compound  symmetry  case  theory  result
SnSi4Ge5  I-4  -1.6% uniaxial strain along [001]  r²SCAN  average lateral strain 0.443 %
YNbO4  P21/c  -  SevenNet-l3i5 (machine-learned potential)  VRH shear modulus G 75.88 GPa; VRH Young's modulus 197.5 GPa; Voigt-Reuss-Hill Poisson ratio ν$_{VRH}$ 0.302; polycrystalline longitudinal sound velocity 7.312 km/s; v$_t$ (polycrystal) 3.897 km/s; Θ$_D$ (elastic) 542.8 K